Q: What does DFT (r2SCAN) give for Ca3La3Pd4 [Amm2]?
A: The worst-axis ρ0λ is 34.4 ×10⁻¹⁶ Ω m².